Simulation summary

rev-vdW-DF2 gives the reaction NiCp(NO)* → Ni(NO)* + (Cp)* on Al-terminated NiAl(100) (remark: this method missed its lab check; it probably has a faster way to split; no saddle, and the path may rise further) an energy of the highest point on the proposed path relative to the gas-phase reactant of -3.54 eV.
r²SCAN+rVV10 predicts that HCOOH on pristine hexagonal wurtzite ZnO(10-10) (undissociated, 0.75 molecules/nm²) (remark: at best metastable, as a reacted form is lower in r2SCAN+rVV10) has an energy cost of deforming the surface to its adsorbed geometry of 1.12 eV, an adsorbate preparation energy of 1.63 eV, a ΔE_int of the deformed adsorbate and slab of -3.87 eV, a non-local van der Waals contribution to the adsorption energy of -0.25 eV, a change in zero-point energy upon adsorption of 0.07 eV and a harmonic wavenumber of the highest-frequency adsorbate mode of 3517 cm^-1.
HSE06 on r²SCAN geometries predicts that F-43m InP containing 6.1×10²⁰ cm⁻³ of Al_In defects (3.12% of In sites) (periodically repeated neutral impurity, at the pure host's r2SCAN+rVV10 lattice constants, SOC not included) (remark: not checked against measurements) has a conduction band velocity normalized to the undoped band's at the level one electron per dopant would reach (corrected for the dopant array's band folding) of 0.99, a Bloch spectral weight of the unfolded CB where EF would lie if each dopant donated one electron of 99 %, a fraction of conduction-band weight on aluminum at the level one electron per dopant would fill to of 1.0 % and a projected weight of the undoped conduction band on the atom to be replaced, at the level one electron per dopant would reach of 1.8 %.
r2SCAN gives InGaZnO4 (space group R3m) doped with 1.4×10²¹ cm⁻³ Sr on 11.1% of the Zn sites (crystalline, Ga and Zn in distinct layers, ordered neutral dopants, lattice constants fixed at pristine r2SCAN values, SOC neglected) (remark: the same calculation in HSE06 missed its lab check) a calculated change in Eg with doping (host-like valence edge to host-like conduction edge) of 0.154 eV.
r2SCAN predicts that an O atom (bonded to 2 Ga and 1 Zn; 3.23 Å from the defect) (the higher in shift of 2 such) at an O vacancy with one H 2.4 Å away (charge -1; as H on metal; the missing O was bonded to 1 Ga and 2 Zn; the metals nearest to the vacant site are Ga at 1.4 Å, Zn at 1.6 Å, Zn at 1.7 Å, Ga at 3.3 Å and Ga at 3.4 Å) in Ga-Zn-O in the amorphous phase (Ga:Zn at. ratio 1:1) (remark: not checked against measurements; a learned potential made the glass; metals trap two of the electrons; without the cell's charged background, about 0.2 eV higher per unit of positive charge; with the core hole its sign may differ) has an O 1s XPS binding energy shift (initial-state approximation) referenced to the mean of all O sites in the defect-free film of 0.30 eV and an O 1s binding energy shift in the initial-state approximation, relative to the same atom without the defect of -0.08 eV.
r2SCAN gives a Zn atom (bonded to 3 O and 1 H; to 4 O without the defect; 1.72 Å from the defect) at an O vacancy holding one H (charge -1; as H on metal; the missing O was bonded to 2 In and 2 Zn; nearest metals In at 1.7 Å, In at 2.0 Å, Zn at 2.3 Å, Zn at 2.9 Å and Ga at 3.6 Å) in amorphous In-Ga-Zn oxide (In:Ga:Zn = 5:1:3) (remark: not checked against measurements; a learned potential made the glass; it may ionize in a larger cell; metals trap two of the electrons, and in HSE06 such forms are almost never as stable as charge +1; without the cell's charged background, about 0.2 eV higher per unit of positive charge; with the core hole its sign may differ) a Zn 1s XPS binding energy shift (initial-state approximation) referenced to the mean of all Zn sites in the defect-free film of 0.40 eV and a Zn 1s binding energy shift in the initial-state approximation, relative to the same atom without the defect of 0.06 eV.
LAK ΔSCF on r²SCAN geometries predicts that an O atom (bonded to 2 Si at 1.61 to 1.66 Å with an angle of 134°; 2.6 Å from the defect's centre; 3.7 Å into the amorphous SiO2 from the electrode's outer plane) at an O vacancy (3.9 Å into the amorphous SiO2 from the electrode's outer plane) in a stack of amorphous SiO2 between TiN(001) electrodes with 1.7 more O per nm² (remark: atoms' shifts narrowly missed their lab check; one small model of the interface; the oxide's binding energies are probably too high) has an O 1s BE (vs. EF, calibrated to one measured line) of 532.73 eV.
harmonic transition-state theory on RPBE//rev-vdW-DF2 predicts that the reaction Ru(MeCp)2* → Ru(MeCp)* + (MeCp)* on Ru(0001) precovered with 7.5 CO per nm² (slab cell with a surface area of 1.59 nm²) (remark: may be too fast, as any rise to the separated fragments isn't counted; the reactant is unbound in this method, so this means little) has a lg(k_fwd/s⁻¹) at 200 °C of -1.7, a lg(k_fwd/s⁻¹) at 300 °C of 0.8 and a lg(k_fwd/s⁻¹) at 400 °C of 2.6.